AlAs₂Ga (010) surface in Cm, 6.0 Å thick film | PET-OMat-S (machine-learned potential) | surface energy: 0.7 J/m²
2H-CSi (11-20) surface in P6₃mc, film thickness: 4.6 Å, termination: H | WC | ionization energy: 5.5 eV